IrAlO4 (space group I4_1md) / r2SCAN+SOC / density of states within about 0.4 eV of the Fermi level 0.289 states/eV per atom
BaCu6As2 (space group P4/mmm) / r2SCAN+SOC / density of states within about 0.4 eV of the Fermi level 0.277 states/eV per atom
AuAg5Zn6 (space group Cmmm), Ga_Zn (next to 6 Ag and 2 Au), 1 in 18 / DFT-LDA / density of states within about 0.4 eV of the Fermi level 0.236 states/eV per atom
SrNiGe3 (space group I4mm) / r2SCAN+SOC / density of states within about 0.4 eV of the Fermi level 0.324 states/eV per atom
IrGe4 (space group P3_121) / rMS-RPBEl / density of states within about 0.4 eV of the Fermi level 0.235 states/eV per atom
Ti2Ta2Ge3Si5 (space group C2), In_Si (next to 4 Ge, 5 Si, 3 Ta and 2 Ti), 1 in 10 / MS1 / density of states within about 0.4 eV of the Fermi level 0.288 states/eV per atom
Y6CSe5 (space group C2/m), neutral Se_i, 36-atom cell / DFT (PBEsol) / density of states within about 0.4 eV of the Fermi level 0.355 states/eV per atom
Ge2SSe (space group P3m1), Sb_Se, 1 in 9 / rVV10 / density of states within about 0.4 eV of the Fermi level 0.122 states/eV per atom
MgIrAgIn (space group F-43m) / DFT-LDA / density of states within about 0.4 eV of the Fermi level 0.386 states/eV per atom
MnIr3 (space group I4/mmm) / DFT (PBEsol) / density of states within about 0.4 eV of the Fermi level 0.898 states/eV per atom / largest spin moment on one atom 2.463 μB
Ba2PtCuSb2 (space group P-6m2) / r2SCAN meta-GGA (remark: doubtful) / density of states within about 0.4 eV of the Fermi level 0.345 states/eV per atom
LaRh2Cu4 (space group I4/mmm), Zr_La, 1 in 4 / vdW-DF3-opt1 / density of states within about 0.4 eV of the Fermi level 0.770 states/eV per atom
CrNi3Te4 (space group P-43m), neutral V_Te, 32-atom cell / DFT (PBEsol) / density of states within about 0.4 eV of the Fermi level 0.776 states/eV per atom / spin polarisation near the Fermi level -2.49 % / largest spin moment on one atom 0.211 μB
L12 CrPt3, Hf_Pt, 1 in 24 / HISS / density of states within about 0.4 eV of the Fermi level 0.403 states/eV per atom / spin polarisation near the Fermi level 4.37 % / largest spin moment on one atom 3.500 μB
TaRhCu4 (space group F-43m), Pd_Cu, 25% Pd / DFT-LDA / density of states within about 0.4 eV of the Fermi level 0.561 states/eV per atom
NbW3SSe7 (space group Pm) / r2SCAN meta-GGA / density of states within about 0.4 eV of the Fermi level 0.331 states/eV per atom
Ca2RhPt3Si4 (space group P-4m2), neutral Ca_Pt (4-fold site), 40-atom cell / r2SCAN+SOC / density of states within about 0.4 eV of the Fermi level 0.399 states/eV per atom
Ta4MoSe10 (space group Cm) / rev-vdW-DF2 / density of states within about 0.4 eV of the Fermi level 0.547 states/eV per atom
Ni3Bi2Se2 (space group C2/m) / r2SCAN meta-GGA / density of states within about 0.4 eV of the Fermi level 0.334 states/eV per atom
V2Al2B (space group Amm2) / TM / density of states within about 0.4 eV of the Fermi level 0.610 states/eV per atom
Ca2Pd3AuSi4 (space group P-4m2) / DFT (PBEsol) / density of states within about 0.4 eV of the Fermi level 0.470 states/eV per atom
HfMn4In (space group F-43m), neutral In-on-Hf antisite, 24-atom cell / DFT (PBEsol) / density of states within about 0.4 eV of the Fermi level 1.236 states/eV per atom / spin polarisation near the Fermi level 31.77 % / largest spin moment on one atom 0.848 μB
6H-BaFeO3 (space group P6_3/mmc), Mn_Fe (site 2 of 2), 1 in 6 / DFT (PBEsol) / density of states within about 0.4 eV of the Fermi level 0.303 states/eV per atom / spin polarisation near the Fermi level -2.81 % / net spin moment of the cell 20.84 μB / largest spin moment on one atom 3.517 μB
OsO2BrCl (space group Fmm2) / rev-vdW-DF2 (remark: doubtful: it relaxed to a cell whose proportions differ from the given one's by over 8%) / density of states within about 0.4 eV of the Fermi level 0.680 states/eV per atom / energy of mixing from OsO2Cl2 and OsO2Br2 in the I4/mmm structure 0.060 meV/atom
Rh2Si (space group Pnma), Al_Si, 1 in 8 / r2SCAN+SOC / density of states within about 0.4 eV of the Fermi level 0.633 states/eV per atom
famatinite-type Cu3AsSe4, Bi_As, 1 in 4 / r2SCAN meta-GGA / density of states within about 0.4 eV of the Fermi level 0.421 states/eV per atom
WMo2VSe8 (space group Pmm2), neutral W_Se (next to 2 Mo and 1 V), 24-atom cell / rVV10 / density of states within about 0.4 eV of the Fermi level 0.112 states/eV per atom
LaIrAl6 (space group P4/mmm), Y substituting for La, 1 in 4 / r2SCAN meta-GGA / density of states within about 0.4 eV of the Fermi level 0.303 states/eV per atom
Ni8AgCu3Sn4 (space group P4/mmm) / optB86b-vdW / density of states within about 0.4 eV of the Fermi level 0.554 states/eV per atom
TaWS3Se (space group P1), In_Ta (next to 6 S), 1 in 4 / HSE06+D3(BJ) (remark: doubtful: the cells may differ in a second way, such as a distortion that only some of them made, so their differences needn't come from the stated change) / density of states within about 0.4 eV of the Fermi level 0.237 states/eV per atom
MgNi2Si2 (space group I4/mmm), In substituting for Si, 1 in 10 / DFT-LDA / density of states within about 0.4 eV of the Fermi level 0.484 states/eV per atom
Ti5In2Sn (space group I4/mmm), neutral V_Sn, 40-atom cell / r2SCAN+rVV10 / density of states within about 0.4 eV of the Fermi level 1.026 states/eV per atom